First-principles data

Te substitutional at the W site of freestanding single-layer 2H-WTe₂; HSE06 (remark: such values missed their lab check); (1+/0) charge transition level above the VBM 0.13 eV; (1+/0) charge transition level below the CBM 1.40 eV; (+1/0) transition level referenced to vacuum -4.87 eV; (0/1-) charge transition level above the VBM 0.90 eV; (0/1-) charge transition level below the CBM 0.62 eV; (0/-1) transition level referenced to vacuum -4.09 eV
wurtzite GaN (P63mc), N on Ga's site, net spin 1 μB at charge +3 and 0 μB at charge +2; r2SCAN (remark: one charge would lose its carrier to a band; this method missed its lab check); (3+/2+) charge transition level above the VBM -0.17 eV; (3+/2+) charge transition level below the CBM 2.54 eV
cubic BN, point defect v_N, in its lowest form at each charge; r2SCAN (remark: not checked against measurements); (0/1-) charge transition level above the VBM 4.14 eV; linear pressure coefficient of ε(0/-1) − E_VBM 2 meV/GPa; linear pressure coefficient of E_CBM − ε(0/-1) 2 meV/GPa
α-quartz SiO₂, (Hᵢ + C_O) complex, in its lowest form at each charge; DD-r2SCAN (remark: not checked against measurements); (1+/0) charge transition level above the VBM 3.08 eV; linear pressure coefficient of ε(+1/0) − E_VBM 45 meV/GPa; linear pressure coefficient of E_CBM − ε(+1/0) 84 meV/GPa
an extra Al atom in amorphous Al2O3, mean over cells' lowest sites; HSE06 on r2SCAN geometries (remark: not checked against measurements; a learned potential made the glass; a charge between them is left out, as it didn't stay on the guest); (3+/1+) charge transition level above the VBM 3.99 eV
diamond cubic Si (Fd-3m), interstitial C; r2SCAN with HSE06 band edges (remark: a charge may not be stable; a lower state may be missing); (0/1-) charge transition level above the VBM 1.05 eV; (0/1-) charge transition level below the CBM 0.09 eV [experiment: Si (Fd-3m): defect level above the valence band 1 eV (for C, acceptor (0/-), interstitial), defect level below the conduction band 0.1 eV (for C, interstitial, acceptor, (0/-))]
4H-SiC (P6₃mc), (v_Si + v_Si) complex, on the quasi-cubic site of Si and the quasi-cubic site of Si, net spin 2 μB at charge 0 and 3 μB at charge -1; HISS (remark: the same atoms are lower as another defect; the spin is unsure; may be a broken-symmetry spin state; this method missed its lab check); (0/1-) charge transition level above the VBM 2.11 eV; (0/1-) charge transition level below the CBM 1.57 eV
Ag substitutional at the Pt site of freestanding single-layer 1T-PtS₂; r2SCAN+rVV10 + spin-orbit coupling (remark: such values missed their lab check); (1+/0) charge transition level above the VBM 0.08 eV; (1+/0) charge transition level below the CBM 1.94 eV; (+1/0) transition level referenced to vacuum -6.52 eV; (0/1-) charge transition level above the VBM 1.30 eV; (0/1-) charge transition level below the CBM 0.72 eV; (0/-1) transition level referenced to vacuum -5.30 eV
Zr substitutional at the Mo site of freestanding single-layer 2H-MoTe₂; r2SCAN+rVV10 + spin-orbit coupling (remark: its spin or shape changed in this method; such values missed their lab check); (1+/0) charge transition level above the VBM -0.24 eV; (1+/0) charge transition level below the CBM 1.27 eV; (+1/0) transition level referenced to vacuum -5.18 eV; (0/1-) charge transition level above the VBM 0.35 eV; (0/1-) charge transition level below the CBM 0.69 eV; (0/-1) transition level referenced to vacuum -4.60 eV
Ru on Mo's site in free-standing monolayer 2H-MoSe2; HSE06 (remark: such values missed their lab check); (2+/1+) charge transition level above the VBM -0.09 eV; (2+/1+) charge transition level below the CBM 2.07 eV; (+2/+1) transition level referenced to vacuum -5.81 eV; (1+/0) charge transition level above the VBM 0.72 eV; (1+/0) charge transition level below the CBM 1.26 eV; (+1/0) transition level referenced to vacuum -5.00 eV
1T-HfSe₂ (monolayer, free-standing), defect: V_Hf; r2SCAN+rVV10 + spin-orbit coupling (remark: the same atoms are lower as another defect; such values missed their lab check); (2+/0) charge transition level above the VBM -0.64 eV; (2+/0) charge transition level below the CBM 1.42 eV; (+2/0) transition level referenced to vacuum -6.35 eV
cubic CaF₂ (calcium fluoride) (Fm3̄m), point defect In_Ca; DD-RSH-CAM (remark: a lower state may be missing; an unsure finite-size correction; a charge may not be stable; the host's gap may be too wide; this method missed its lab check); (4-/5-) charge transition level above the VBM 12.51 eV; (4-/5-) charge transition level below the CBM 0.83 eV
cubic Dy₂O₃ (dysprosium oxide) (Ia3̄), point defect Mg_Dy, on the 8a site with 6 O neighbours at a mean 2.28 Å; HSE06 (remark: the host's gap may be too narrow; not checked against measurements; 4f levels left out); (1+/1-) charge transition level above the VBM 0.91 eV; (1+/1-) charge transition level below the CBM 4.56 eV
rhombohedral Bi₂Te₃ (R3̄m), point defect Clᵢ; r2SCAN+rVV10 with HSE06 band edges (remark: a lower state may be missing; spin-orbit coupling matters here, and is left out; this method missed its lab check); (1+/1-) charge transition level above the VBM 0.38 eV; (1+/1-) charge transition level below the CBM 0.46 eV
Pd on S's site in free-standing monolayer 1T-SnS2; dielectric-dependent range-separated hybrid r2SCAN (remark: such values missed their lab check); (1+/0) charge transition level above the VBM 1.26 eV; (1+/0) charge transition level below the CBM 2.32 eV; (+1/0) transition level referenced to vacuum -6.76 eV; (0/1-) charge transition level above the VBM 3.30 eV; (0/1-) charge transition level below the CBM 0.28 eV; (0/-1) transition level referenced to vacuum -4.72 eV
monoclinic HfO₂ (P2₁/c), point defect Rhᵢ, net spin 1 μB at charge +2 and 0 μB at charge +1; r2SCAN (remark: this method missed its lab check); (2+/1+) charge transition level above the VBM 1.53 eV; (2+/1+) charge transition level below the CBM 3.05 eV
zinc-blende AlP, point defect Co_Al; HSE06 (remark: less sure for a partly filled d or f shell; a charge may not be stable; this method missed its lab check); (1+/0) charge transition level above the VBM 0.05 eV; (1+/0) charge transition level below the CBM 2.23 eV
wurtzite BeO, point defect B_Be, in its lowest form at each charge; r2SCAN (remark: not checked against measurements); (1+/1-) charge transition level above the VBM 6.62 eV; linear pressure coefficient of ε(+1/-1) − E_VBM 24 meV/GPa; linear pressure coefficient of E_CBM − ε(+1/-1) 25 meV/GPa
N_O defect in a-In-Ga-Zn-O with a cation ratio of In:Ga:Zn = 2:1:2, at an O site originally bonded to Zn at 2.03 Å, Zn at 2.08 Å, In at 2.11 Å, In at 2.25 Å; r2SCAN (remark: a learned potential made the glass; not checked against measurements, and a related check on crystals missed; one site in one model; in a larger cell the conduction band may take its electrons); (1+/1-) charge transition level above the VBM 0.79 eV
AlN (aluminum nitride), point defect Mg_Al; DD-RSH-CAM (remark: this method missed its lab check); (0/1-) charge transition level above the VBM 1.32 eV; (0/1-) charge transition level below the CBM 5.08 eV [experiment: AlN (P63mc): defect level above the valence band 510 meV (for Mg, acceptor, approximate value, optical and electrical measurements); AlN (wurtzite, P63mc): defect level above the valence band 0.51 eV (for Mg, acceptor)]
beta-Si₃N₄, (Hᵢ + C_Si) complex, net spin 0 μB at charge -1 and 1 μB at charge -2; HISS (remark: it has rearranged away from the named sites; one charge is never the lowest (negative U); this method missed its lab check); (1-/2-) charge transition level above the VBM 5.33 eV; (1-/2-) charge transition level below the CBM 1.30 eV
zinc-blende AlAs (F-43m), I on As's site; r2SCAN with HSE06 band edges (remark: a charge may not be stable); (2+/1+) charge transition level above the VBM 1.64 eV; (2+/1+) charge transition level below the CBM 0.45 eV; (1+/0) charge transition level above the VBM 1.82 eV; (1+/0) charge transition level below the CBM 0.27 eV
monoclinic ZrO2 (P21/c), Ca on Zr's site; r2SCAN with HSE06 band edges (remark: the host's gap may be too narrow; the carriers probably lie mostly on the host's atoms); (0/2-) charge transition level above the VBM 1.17 eV; (0/2-) charge transition level below the CBM 4.04 eV
α-Al2O3 (R-3c), Pd on Al's site, net spin 2 μB at charge -1 and 1 μB at charge -2; HISS (remark: this method missed its lab check); (1-/2-) charge transition level above the VBM 6.35 eV; (1-/2-) charge transition level below the CBM 3.10 eV